According to LDA, 4-layer GaS with AbbA BccB CaaC AccA stacking (stacking notation starts at the bottom, capitals mark anions) (remark: not checked against measurements) has an interlayer gap d between layers 1 and 2 from the bottom, measured between facing atomic planes of 3.014 Å, an interlayer gap d between layers 2 and 3 from the bottom, measured between facing atomic planes of 3.013 Å and an interlayer gap d between layers 3 and 4 from the bottom, measured between facing atomic planes of 3.060 Å.

According to optB86b-vdW, a 6-layer stack of BN in Ab Bc Ca Bc Ca Bc stacking (sites lettered from the bottom, anions in capitals) (remark: not checked against measurements) has an interlayer gap d between layers 1 and 2 from the bottom, measured between facing atomic planes of 3.259 Å, an interlayer gap d between layers 2 and 3 from the bottom, measured between facing atomic planes of 3.249 Å, an interlayer gap d between layers 3 and 4 from the bottom, measured between facing atomic planes of 3.246 Å, an interlayer gap d between layers 4 and 5 from the bottom, measured between facing atomic planes of 3.246 Å and an interlayer gap d between layers 5 and 6 from the bottom, measured between facing atomic planes of 3.258 Å.